Within DFT-PBEsol, interstitial N in wurtzite BeO (space group P63mc) (in the lowest form on its migration path) (remark: not checked against measurements) is found to have a relaxation volume ΔV_rel of the -1 charge state, Fermi energy at the valence band edge of 14.5 Å^3 and a relaxation volume in charge state -1 with the Fermi level at the conduction band minimum of 6.8 Å^3.